Computed values

Formula & Case & Method & Remark & Lowest removal energy found among the sites, with any ligands supplied by the surface [eV] \\
\hline
bare Al(110) following iodine adsorption, 6.7 × 10¹⁴ cm⁻² I added & removal of one surface atom as AlI(g), 0.90 nm² cell & RPBE//r2SCAN+rVV10 & not checked against measurements; an upper bound & 1.21 \\
Si$_{0.5}$Ge$_{0.5}$(100)-(2×1), with one H on each dimer atom, after replacing 3.3 H per nm² by Cl & removal of one surface atom as SiCl(g), 1.23 nm² cell & r2SCAN+rVV10 & not checked against measurements; an upper bound; one random arrangement of the alloy & 5.77 \\